1. Ti8PdSi2Sb4 (C2): HSE12s DOS within ~0.4 eV of EF 0.628 states/eV per atom
2. hexagonal CaSrNI (P63mc), Te replacing I (Te_I), 1 in 8: r2SCANh (remark: doubtful: a missing or small moment may come from starting with too little spin, or none) computed maximum bandgap in the neighbourhood of the Fermi energy 2.769 eV, total spin magnetic moment of the cell 0.000 μ_B, maximum local spin moment 0.000 μ_B
3. orthorhombic Zn2AgLa (Pnma), (001) slab, 15.3 Å film: r2SCAN+SOC workfunction 2.81 eV
4. tetragonal Ga6ZnMg (P4/mmm), Sn replacing Ga (Sn_Ga) (next to 8 Ga, 2 Mg and 2 Zn), 1 in 24: HSE06 DOS within ~0.4 eV of EF 0.318 states/eV per atom
5. orthorhombic AuIrCa (Imma): PBEsol DOS within ~0.4 eV of EF 0.651 states/eV per atom, polycrystalline shear modulus in the Voigt-Reuss-Hill approximation 54.91 GPa, E_VRH 145.3 GPa, Hill-averaged Poisson ratio 0.324, polycrystalline longitudinal elastic wave velocity vl 4.086 km/s, aggregate shear-wave velocity VS 2.087 km/s
6. InGaAlAs3 (P3m1): PBEsol C44 30.16 GPa, Hill-averaged Poisson ratio 0.277, Vickers hardness predicted by an empirical model 5.199 GPa, polycrystalline longitudinal elastic wave velocity vl 4.768 km/s, aggregate shear-wave velocity VS 2.650 km/s, θD from the mean sound velocity 302.0 K
7. tetragonal CuAgLaGe2 (I-4m2): SevenNet-0 (machine-learned potential) heat of formation -0.51 eV atom⁻¹
8. tetragonal Co4MoTi5 (P4/mmm), neutral Ti vacancy (V_Ti) (site 2 of 3), 40-atom cell, from the pure elements: PET-MAD-S 1.6 (machine-learned potential) E_form 2.59 eV
9. HfSb2 (I4/mcm), (101) surface, 9.0 Å film: optPBE-vdW DOS within ~0.2 eV of EF 0.403 states/eV per atom
10. rhombohedral Al5In2P2As5 (R3m): PET-MAD-S 1.6 (machine-learned potential) C44 31.41 GPa, Hill-averaged Poisson ratio 0.270, Vickers hardness predicted by an empirical model 5.494 GPa
11. TiV2Se6, sheet: HISS maximum local spin moment 1.799 μ_B
12. monoclinic ZrMg2O4 (C2/m): HSE06 cell length a 10.96 Å, lattice constant b 3.326 Å, length of lattice vector c 5.140 Å
13. ZrS (P4/nmm), Mg substituting for Zr, 1 in 16: r2SCAN+SOC DOS within ~0.4 eV of EF 0.513 states/eV per atom
14. orthorhombic ZrMnCuS4 (Imma), Te replacing S (Te_S) (next to 1 Cu, 1 Mn and 2 Zr), 1 in 16: PBEsol substitutional energy 1.48 eV
15. rhombohedral K5F4Cl (R-3m), neutral Cl vacancy (V_Cl), 40-atom cell: r2SCAN mean radial shift ⟨Δr⟩ of the defect's first neighbours (negative if inward) -0.026 Å, largest host-atom relaxation distance 0.026 Å
16. hexagonal SnCsSb (P63mc), Bi replacing Sb (Bi_Sb), 1 in 8: PBEsol+D3(BJ) computed maximum bandgap in the neighbourhood of the Fermi energy 0.340 eV, computed E_LUMO − E_HOMO 0.340 eV
17. monoclinic Zn6Au2Pd (C2/m), (001) slab, 7.8 Å film: PBEsol workfunction 4.67 eV
18. Mg8AuAl2 (Immm), (001) surface, 14.3 Å film: PBEsol (remark: doubtful) DOS within ~0.2 eV of EF 0.395 states/eV per atom
19. tetragonal CuAgSb (P4/nmm), Pb replacing Sb (Pb_Sb), 1 in 8: mBEEF (remark: doubtful: it includes the strain energy of another functional's geometry) substitutional energy 0.32 eV
20. CdGaSbSe (R3m), (11-20) surface, 10.8 Å film: HSE06 computed Eg^dir 1.702 eV
21. tetragonal ZnPt4Co (P4/mmm): PBEsol aggregate shear-wave velocity VS 2.295 km/s, θD from the mean sound velocity 318.1 K
22. BeCd3S4 (P-43m), Sb substituting for S, 1 in 16: PBEsol substitutional energy 2.97 eV
23. monoclinic In3ScS6 (P21/m), (010) slab, 3.8 Å film: r2SCAN computed band gap 1.96 eV
24. trigonal SnPb2S2Se (P-3m1), (11-20) slab, 8.4 Å film: BEEF-vdW computed band gap 1.07 eV
25. orthorhombic Al2Mn3B2 (Cmmm), (100) slab, 5.7 Å film: PBEsol spin polarization around the Fermi energy -22.40 %
26. Cs3NaMo2O8 (P-3m1), neutral Cs vacancy (6-fold site), 28-atom cell: HSE06 total spin magnetic moment of the cell 1 μ_B
27. Pt3Se4Te2 (Cm), sheet, 2 layers: HSE06+D3(BJ) (remark: doubtful) electron affinity 3.97 eV
28. cubic NbHfPb2O6 (Fm-3m): PBEsol+DMFT maximum long-time d-shell magnetic moment in the paramagnetic phase 0.349 μ_B, largest equal-time local magnetic moment of any d shell 1.458 μ_B, effective mass enhancement 1.282
29. hexagonal Al6Sr5 (P-6m2), neutral Sr vacancy (V_Sr) (14-fold site), 33-atom cell, Al-rich: r2SCAN E_form 1.05 eV
30. tetragonal Au2VNb2 (I4/mmm), (001) slab, 7.6 Å film: PBEsol E_surf 1.72 J/m^2
31. Pt3S2Se4, two-dimensional crystal: LDA electron affinity 4.67 eV
32. La2STe2 (Cmc21), (100) surface, 9.0 Å film: HSE06 computed band gap 1.84 eV